Calculated properties

According to r2SCANh, Al2ScGaN4 (#119) has a computed E_g^dir of 3.248 eV. At the HSE06 level, AsGaCl6 (R-3) shows a computed E_g^dir of 3.116 eV, an isotropic shear modulus μ (Hill approximation) of 23.66 GPa, a VRH Young's modulus of 56.59 GPa, an elastic tensor component C11 of 54.34 GPa, an elastic tensor component C12 of 6.35 GPa and an elastic tensor component C13 of 23.64 GPa. At the SCAN level, Cu2ZnSiS4 (Pc) (-1.5% uniaxial strain along [100]) shows a computed E_g^dir of 2.138 eV. Measurements on unstrained Cu2ZnSiS4 (wurtz-stannite, Pmn21) find a smallest direct gap of 3.48 eV (single crystal, E parallel to c, extrapolated to 0 K, piezoreflectance). According to HSE06+D3(BJ), W3S2Se2Te2 (#156) ((0001) plane strained biaxially by -2%) has a computed E_g^dir of 0.979 eV, an energy difference ΔE with respect to the unstrained lattice of 14.21 meV/atom and a mean in-plane normal stress in the tension-positive convention of -5.814 GPa. According to HSE06, CdPb3Se4 (#123) (-3% [110] uniaxial strain) (remark: doubtful) has a computed E_g^dir of 0.612 eV. According to evGW0@r2SCAN, Cs4KCuO2Te (P4/mmm) has a computed E_g^dir of 2.021 eV. At the PBEsol+D3 level, HgMg4S5 (I-4) (+1.5% uniaxial strain along [110]) shows a computed E_g^dir of 2.417 eV. At the HSE06 level, gallium orthoniobate (GaNbO4) (#30) shows a computed E_g^dir of 4.795 eV.